Calculated properties

Sc$_2$IrBiO$_8$ [Cmmm], neutral interstitial F atom, periodic cell with 24 atoms by r2SCANh (remark: not the ground state) => calculated gap between filled and empty levels 0.000 eV, net spin moment of the cell 3 μB, largest spin moment on one atom 0.906 μB
W$_4$PtCuAl$_{10}$ [I4/mmm], Fe substitutional on Al (next to 8 Al and 4 W), with 10% iron by GGA-PBEsol => density of states within about 0.4 eV of the Fermi level 0.581 states/eV per atom, spin polarisation near the Fermi level -5.02 %, net spin moment of the cell 3.382 μB, largest spin moment on one atom 2.641 μB
YScIn$_2$N$_4$ [P2/m], Pb substitutional on Sc, substitution level 1/4 by GGA-PBEsol => lattice constant a 5.660 Å, lattice constant b 3.356 Å, lattice constant c 5.798 Å, mean distance from the doped site to its 6 nearest neighbours 2.438 Å, change in volume per atom 2.404 %
TlOCl, S substitutional on Cl in a sheet, substitution level 1/8 by HSE (remark: doubtful) => ionization energy 8.06 eV
FePd$_2$Ni$_6$ [C2/m], (010) facet, 7.1 Å thick layer by HSE (remark: doubtful: it includes the strain energy of another functional's geometry) => surface energy 1.58 J/m2
Hf$_4$NbN$_4$ [I4/m], (001) facet, 4.5 Å thick layer by r2SCAN+rVV10 => density of states within about 0.2 eV of the Fermi level 0.579 states/eV per atom
FePt5 [P-62m], (10-10) surface, 16.5 Å film by MEAM (force field) => surface energy 2.35 J/m2
In$_3$AlN$_4$ [Pmm2], neutral interstitial Li atom, 32 atoms per supercell, pure elements as reference by GGA-PBEsol (remark: doubtful) => formation energy -0.15 eV
CoGa$_2$ [Cmcm], (001) facet, 22.4 Å thick layer by GGA-PBEsol => surface energy 1.60 J/m2
Ga4AlBAs4Sb2 [Cm] by GGA-PBEsol => mean electron effective mass 0.05 m_e
ScSe [P63/mmc], I substituting for Se (site 1 of 2), 1 in 16 by HSE12s => density of states within about 0.4 eV of the Fermi level 0.416 states/eV per atom
In$_5$AlAs$_3$Sb$_3$ [Pm], Pb substitutional on In (site 4 of 5), substitution level 1/10 by HSE => calculated gap between filled and empty levels 0.000 eV
CaMg$_5$Se$_6$ [C2/m], (010) facet, 11.7 Å thick layer by HSE => electron affinity 3.77 eV
LaIr [P6$_3$/mmc], (10$\bar{1}$0) facet, 7.7 Å thick layer by vdW-DF-cx => density of states within about 0.2 eV of the Fermi level 0.451 states/eV per atom
In$_2$Al$_3$P$_5$ [R3m] by PET-OMAD-S (machine-learned potential) (remark: without LO-TO splitting) => highest zone-center phonon frequency 447 cm-1
TiRhAs [Pnma], Zr substitutional on Ti, with 12.5% zirconium by optPBE-vdW (remark: doubtful: the average over energy may be far from the value at the Fermi level itself, and can even change the other way) => density of states within about 0.4 eV of the Fermi level 0.471 states/eV per atom